Ruddlesden–Popper Ti2Sr3O7
functional: DFT (PBEsol)
m_e*: 0.57 mₑ